Crystal & Symmetry & Case & Theory & Remark & Smallest-magnitude principal value of the ¹⁷O hyperfine tensor [MHz] & ¹⁷O HFC principal value A_ii (second largest in magnitude) [MHz] & ¹⁷O principal hyperfine coupling constant (largest in magnitude) [MHz] & Core-polarization contribution to the ¹⁷O isotropic hyperfine coupling constant [MHz] \\
\hline
baddeleyite (ZrO2) & - & Zr-site Ti (TiZr), charge -1, spin 1/2, about C1 symmetry, nucleus: O with 3 Zr at 2.13 to 2.23 Å and 1 Ti at 2.18 Å, 2.18 Å from the atom with the most spin & hybrid DFT (HSE06) & - & -2.53 & 3.24 & 4.12 & 0.39 \\
monoclinic HfO2 & P21/c, #14 & Lu–Ti defect pair (LuHf–TiHf), charge +1, spin 1, about C1 symmetry, nucleus: O with 2 Hf at 2.13 to 2.21 Å and 1 Lu at 2.30 Å, 5.09 Å from the atom with the most spin & hybrid DFT (HSE06) & - & 36.5 & 37.1 & -142 & 50.7 \\
HfZrO4 & Pc & Al on Hf's site next to Ga on Hf's site, polar orthorhombic phase, Hf and Zr in alternate (001) planes, charge -1, spin 1/2, about C1 symmetry, nucleus: O with 1 Al at 1.85 Å and 1 Zr at 2.22 Å, with the most spin & hybrid DFT (HSE06) & this charge is never the stable one & 64.2 & 64.8 & -274 & 96.8 \\
alpha-Al2O3 & R-3c, #167 & Al-site Tc (TcAl), charge -1, spin 1/2, about C3 symmetry, nucleus: O with 4 Al at 1.83 to 2.01 Å, 4.4 Å from the atom with the most spin, mean of 3 alike & hybrid DFT (HSE06) & - & -1.17 & -1.18 & -2.00 & 0.10 \\